Within r²SCAN, a Zn atom (bonded to 4 O; 3.90 Å from the defect) at an O vacancy (charge 0; the missing O was bonded to 1 In and 2 Zn; nearest metals Zn at 1.6 Å, Zn at 1.6 Å, In at 1.9 Å, Zn at 3.3 Å and Zn at 3.4 Å) in amorphous indium-zinc oxide (1:2 In:Zn) (remark: such values missed their lab check; a learned potential made the glass) is found to have a quadrupole coupling C_Q of ⁶⁷Zn of -6.7 MHz and a field-gradient asymmetry η of 0.84.

Within HSE06 on r2SCAN geometries, a Zn atom (bonded to 4 O; 3.63 Å from the defect) at interstitial H (charge -1; as H on metal; nearest metals Zn at 1.7 Å, Zn at 1.8 Å, Zn at 1.9 Å, Zn at 2.6 Å and Zn at 3.3 Å) in amorphous Ga-Zn oxide (Ga:Zn = 1:2) (remark: such values missed their lab check; a learned potential made the glass; usually not the lowest form at this charge; the sign means little, as η is near 1) is found to have a quadrupole coupling C_Q of ⁶⁷Zn of -20.3 MHz.

A Zn atom (bonded to 4 O; 2.56 Å from the defect) at interstitial H (charge -1; as a hydroxyl; nearest metals Zn at 2.4 Å, Zn at 2.6 Å, Zn at 2.7 Å, Zn at 2.7 Å and Zn at 2.7 Å) in amorphous gallium-zinc oxide (1:5 Ga:Zn) was studied in r²SCAN (remark: such values missed their lab check; a learned potential made the glass; metals trap two of the electrons, and in HSE06 such forms are almost never as stable as charge +1; includes a lasting rearrangement of the glass), where its quadrupole coupling C_Q of ⁶⁷Zn equals 21.9 MHz and its field-gradient asymmetry η equals 0.79.